Computed values

formula	symmetry	method	result
S2Se2TiW	P3m1	rev-vdW-DF2	V/N 19.8 Å3/atom
BaCrO8S2	R-3	PBEsol	magnetic moment 0.33 μB/atom